DFT results

## W2MoReS8 in P-6m2
optB88-vdW results
N(E) within ~0.4 eV of EF: 0.309 states/eV per atom

## HfO4Si4Zr3 in I4mm
SCAN results
N(E) within ~0.4 eV of EF: 0.108 states/eV per atom

## In6GaTe6Se in R3m, +1% biaxial strain in the (0001) plane
PBE results
N(E) within ~0.4 eV of EF: 0.405 states/eV per atom

## Co2Si3TaZr2 in Cmc21, -0.8% biaxial strain in the (001) plane
PW91 results
N(E) within ~0.4 eV of EF: 0.646 states/eV per atom